Simulation summary

Cs4RhO4 (space group C2/m) | HSE12 | theoretical widest gap near the Fermi level: 2.962 eV | theoretical gap between filled and empty levels: 2.962 eV | largest spin moment on one atom: 1.743 μB
LaO2 (space group Immm), Gd substituting for La, 1 in 10 | TASK | net spin moment of the cell: 7 μB | largest spin moment on one atom: 6.750 μB
In2SeS (space group P3m1), neutral Se interstitial, 36-atom cell | rVV10 | theoretical gap between filled and empty levels: 0.067 eV
tetragonal PdLiH(110) surface (space group P4/mmm, No. 123), 3.9 Å film | r²SCAN | ionization potential: 4.45 eV
trigonal GeBi$_2$Sb$_2$Te$_7$ (space group P$\bar{3}$m1, No. 164), Te-site Br (next to 3 Sb), 1 in 21 | TPSS | theoretical widest gap near the Fermi level: 0.303 eV | theoretical gap between filled and empty levels: 0.000 eV
rhombohedral CuNiF$_6$(11$\bar{2}$0) surface (space group R$\bar{3}$, No. 148), 9.7 Å film | PET-OMat-S (machine-learned potential) | surface energy: 0.52 J/m²
tetragonal Ni$_4$YbP$_2$(001) surface (space group P4$_2$/mnm, No. 136), 5.3 Å film | GGA-PBEsol | density of states within about 0.2 eV of the Fermi level: 1.154 states/eV per atom
infinite-layer SrCuO2 (space group P4/mmm), H substituting for O, 1 in 16 | r²SCAN | lattice constant a: 3.911 Å | lattice constant c: 3.443 Å | mean distance from the doped site to its 2 nearest neighbours: 1.873 Å | change in volume per atom: 0.073 %
tetragonal V$_4$SiSb$_2$(101) surface (space group I4/mcm, No. 140), 4.2 Å film | WC | work function: 4.47 eV
Al$_3$Ta$_2$, thin (100)-oriented layer, about 9 Å thick | r²SCAN | density of states within about 0.2 eV of the Fermi level: 0.358 states/eV per atom
orthorhombic NiPt$_3$La$_4$ (space group Pmm2, No. 25), neutral La vacancy (next to 1 Ni and 6 Pt), 32-atom cell | BEEF-vdW | density of states within about 0.4 eV of the Fermi level: 0.733 states/eV per atom
monoclinic Zn$_2$HgSSe$_2$ (space group Cm, No. 8), Se-site I (next to 2 Hg and 2 Zn), 1 in 12 | GGA-PBEsol | theoretical widest gap near the Fermi level: 0.407 eV | theoretical gap between filled and empty levels: 0.000 eV
hexagonal Ga$_3$NiRh$_2$Hf$_3$ (space group P$\bar{6}$2m, No. 189) | r²SCAN+rVV10 | density of states within about 0.2 eV of the Fermi level: 0.474 states/eV per atom
ClKORb2 (space group Cmcm) | r²SCAN+D4 | hole mass (harmonic mean over directions): 3.714 m_e
ScAgCr2O8 (space group I-4m2), Nb substituting for Cr (site 2 of 2), 1 in 6 | HSE06 | theoretical widest gap near the Fermi level: 0.826 eV | theoretical gap between filled and empty levels: 0.032 eV | net spin moment of the cell: 1 μB | largest spin moment on one atom: 0.317 μB
monoclinic In$_2$S$_5$ (space group C2/m, No. 12) | PET-MAD-S 1.6+D3(BJ) (machine-learned potential) | bulk modulus: 23 GPa
tetragonal CaCs$_2$F$_4$(001) surface (space group I4/mmm, No. 139), 7.4 Å film | LDA (remark: doubtful: it includes the strain energy of another functional's geometry) | surface energy: 0.24 J/m²
cubic LaOH(110) surface (space group F$\bar{4}$3m, No. 216), 9.9 Å film | HSE12s | theoretical band gap: 4.17 eV
AlZnPS, thin (11$\bar{2}$0)-oriented layer, about 13 Å thick (on the ordered crystal's own axes), with N for the outermost P | sX-LDA | electron affinity: 3.60 eV
TiWCr2N2 (space group P4mm), (110) surface, 8.3 Å film | HSE06 (remark: doubtful: it includes the strain energy of another functional's geometry) | surface energy: 2.07 J/m²
orthorhombic Ti$_3$B$_3$N(001) surface (space group Cmcm, No. 63), 7.5 Å film | HSE06 (remark: doubtful: it includes the strain energy of another functional's geometry) | surface energy: 3.51 J/m²
Ca3Al2Si2 (space group Immm) | rVV10 | density of states within about 0.2 eV of the Fermi level: 0.283 states/eV per atom
zircon-type HfSiO$_4$, Hf-site Na, 1 in 6 | r²SCAN | net spin moment of the cell: 2.979 μB | largest spin moment on one atom: 0.429 μB
V5Rh4Pd (space group P4/mmm) | LDA | density of states within about 0.4 eV of the Fermi level: 1.086 states/eV per atom